Computed values

TiNb₃CN₃ (Pm3̄m, No. 221) by DFT (PBEsol) -> density of states N(E) averaged over approximately EF ± 0.4 eV 0.452 states/eV per atom
γ-CuTi-type TiAg, vanadium on the Ti site, 1/16 substitution by r2SCAN meta-GGA -> density of states N(E) averaged over approximately EF ± 0.4 eV 0.603 states/eV per atom
YPt3Ga3 (R-3), Gd substituting for Y, 1 in 4 by r2SCAN meta-GGA -> density of states N(E) averaged over approximately EF ± 0.4 eV 0.239 states/eV per atom, spin polarization near EF 1.01 %, total spin magnetic moment of the cell 7.111 μ_B, maximum local spin moment 7.067 μ_B
V₄C₂PS (P6̄m2, No. 187), B on the C site (B_{C}), 1/8 substitution by DFT-LDA -> density of states N(E) averaged over approximately EF ± 0.4 eV 0.589 states/eV per atom
ordered Mg₀.₅Hg₀.₅Te(112̄0) (P3m1, No. 156), 6.9 Å thick by HSE06 hybrid DFT -> calculated band gap 2.3 eV
LaPt₄Ni (P3̄1m, No. 162), neutral vacant Pt site (Vac_{Pt}) (8-fold site), 36-atom simulation cell by r²SCAN-L -> density of states N(E) averaged over approximately EF ± 0.4 eV 0.772 states/eV per atom
Pb3CdS2Se2 (R-3m) by DFT (PBEsol) -> directionally averaged hole effective mass (harmonic mean) 0.334 mₑ, Hill-averaged shear modulus GH 24.14 GPa, E_VRH 64.04 GPa, stiffness matrix element C11 87.95 GPa, stiffness matrix element C12 48.55 GPa
Li2TlAsI6 (R-3) by DFT (PBEsol) -> bulk modulus 13 GPa
Ti3Te (Pm-3m), (111) surface, 7.1 Å film by r²SCAN+SOC -> vacuum work function 3.8 eV
WP2 (C2/m), Y substituting for W, 1 in 12 by r2SCAN meta-GGA -> lattice parameter a 8.595 angstrom, b-axis length 3.233 angstrom, lattice constant c 7.502 angstrom, mean distance between the dopant and its 11 nearest neighbours 2.828 angstrom, ΔV_atom/V_atom 3.170 %
ordered Mg₀.₂₅Cd₀.₅Hg₀.₂₅Se (Pmm2, No. 25), neutral Cd-on-Hg antisite defect (Cd_{Hg}), 32-atom supercell, referenced to the pure elements by PET-OMAD-S (machine-learned potential) -> defect formation energy -0.8 eV
Ca2FeO3Br (P4/nmm) by HSE06+D3(BJ) (remark: not the ground state; doubtful) -> calculated band gap 1.2 eV